{"compound": "Ag2HgGeTe4(100) surface", "space_group": "I-42m", "system": "6.3 Å film", "method": "DFT-r2SCAN", "IP [eV]": 5.4}
{"compound": "MgCrO3(10-11) surface", "space_group": "R-3", "system": "8.2 Å film", "method": "DFT (LDA)", "IP [eV]": 4.3}
{"compound": "Sn2S3Se", "space_group": "Cm", "system": "freestanding sheet, 2 layers", "method": "DFT (LDA)", "remark": "doubtful", "IP [eV]": 6.6}
{"compound": "PbCdSnS3", "space_group": "P3m1", "system": "(11-20) surface, 8.1 Å film", "method": "r²SCAN+rVV10", "IP [eV]": 4.8}
{"compound": "SnGe4S2Te3(11-20) surface", "space_group": "R3m", "system": "8.1 Å film", "method": "DFT-HSE06", "IP [eV]": 5.1}
{"compound": "InGaNAs(110) surface", "space_group": "Pmc21", "system": "9.9 Å film", "method": "DFT-PBEsol", "IP [eV]": 5.2}
{"compound": "BaBi2O6(10-11) surface", "space_group": "P-31m", "system": "11.1 Å film", "method": "r²SCAN+rVV10", "IP [eV]": 7.1}
{"compound": "K3OBr", "space_group": "P4/mbm", "system": "(100) surface, 10.9 Å film", "method": "r²SCAN+D4", "IP [eV]": 1.5}
{"compound": "Pb4SnSTe4(010) surface", "space_group": "Cm", "system": "6.9 Å film", "method": "DFT (LDA)", "IP [eV]": 4.7}
{"compound": "Mg2HgZnTe4(11-20) surface", "space_group": "P3m1", "system": "11.2 Å film", "method": "HSEsol", "IP [eV]": 5.8}
{"compound": "Pt3PdSe8", "space_group": "R-3m", "system": "freestanding sheet, 1 layer", "method": "r²SCAN+D3(BJ)", "IP [eV]": 5.9}
{"compound": "YSbS3(010) surface", "space_group": "P21/m", "system": "10.1 Å film", "method": "DFT-r2SCAN", "IP [eV]": 5.2}
{"compound": "FrZnBi(11-20) surface", "space_group": "P-6m2", "system": "9.4 Å film", "method": "DFT-r2SCAN", "IP [eV]": 3.4}
{"compound": "BeP2 (beryllium diphosphide)", "space_group": "P41212", "system": "(001) surface, 12.7 Å film", "method": "MS2", "IP [eV]": 5.6}
{"compound": "MnZnF4(010) surface", "space_group": "P21/c", "system": "9.6 Å film", "method": "HSEsol", "remark": "not the ground state", "IP [eV]": 7.9}
{"compound": "CaPtH4(100) surface", "space_group": "Immm", "system": "3.9 Å film", "method": "DFT-PBEsol", "IP [eV]": 6.0}
{"compound": "Al2PAs", "space_group": "I-42d", "system": "(110) surface, 7.9 Å film", "method": "DFT-r2SCAN", "IP [eV]": 5.8}
{"compound": "AgZnInSe3(010) surface", "space_group": "Cm", "system": "4.1 Å film", "method": "r²SCAN+D3(BJ)-ATM", "IP [eV]": 5.7}
{"compound": "RaBe2P2(100) surface", "space_group": "I4/mmm", "system": "7.5 Å film", "method": "DFT-r2SCAN", "IP [eV]": 4.1}
{"compound": "Ca2Ge3O8(110) surface", "space_group": "C2/m", "system": "10.3 Å film", "method": "DFT-PBEsol", "IP [eV]": 6.4}
{"compound": "CsVMo2O8", "system": "(10-10) slab, about 15 Å thick", "method": "DFT-PBEsol", "IP [eV]": 4.3}
{"compound": "Sr2TeBr2(11-20) surface", "space_group": "P-3m1", "system": "9.5 Å film", "method": "HSE12", "IP [eV]": 5.8}
{"compound": "Rb2MgHF3", "system": "(100) film, about 10 Å thick ({100} on the underlying tetragonal axes), with Cs for the outermost Rb", "method": "HSEsol", "IP [eV]": 4.9}
{"compound": "rock-salt SrS", "space_group": "Fm-3m", "system": "(001) surface, 17.9 Å film", "method": "DFT-HSE06", "IP [eV]": 5.2}
{"compound": "In2PBi(110) surface", "space_group": "I-42d", "system": "8.9 Å film", "method": "DFT-r2SCAN", "IP [eV]": 4.8}
{"compound": "Sc2In3N5(11-20) surface", "space_group": "R3m", "system": "5.2 Å film", "method": "DFT-r2SCAN", "IP [eV]": 4.5}
{"compound": "Sr2ScSbO6", "system": "(010) slab, about 11 Å thick", "method": "DFT-HSE06", "IP [eV]": 7.0}
{"compound": "MoSSe", "system": "freestanding sheet", "method": "HISS", "IP [eV]": 6.2}
{"compound": "KLiCrO4(100) surface", "space_group": "I-4", "system": "11.0 Å film", "method": "DFT-HSE06", "IP [eV]": 6.7}
{"compound": "Fr2AgAuCl6(100) surface", "space_group": "I4/mmm", "system": "14.5 Å film", "method": "DFT-PBEsol", "IP [eV]": 6.1}
{"compound": "Pb3S2Br2", "system": "(001) slab, about 8 Å thick (on the ordered crystal's own axes), with Cl for the outermost Br", "method": "DFT-PBEsol", "IP [eV]": 5.4}
{"compound": "CaTiF6 (calcium hexafluorotitanate)", "space_group": "Fm-3m", "system": "(001) surface, 16.5 Å film", "method": "optB86b-vdW", "IP [eV]": 9.5}